Calculated properties

| crystal | case | theory | remark | reaction energy for filling the oxygen vacancy with ½N2 (charge state 0 → -1, Fermi level at the CBM, negative if favorable) [eV] | reaction energy for filling the oxygen vacancy with ½N2 (charge state +2 → -1, Fermi level at the CBM, negative if favorable) [eV] |
|---|---|---|---|---|---|
| low-density amorphous InGaZnO4 (5.53 g/cm³) with one O atom replaced by N | O site, original bond lengths 1.90 Å (Ga) and 2.25, 2.25, 2.32 Å (In) | DFT-HSE06 | a learned potential made the glass; not checked against measurements, and a related check on crystals missed; one site in one model | 1.91 | 1.17 |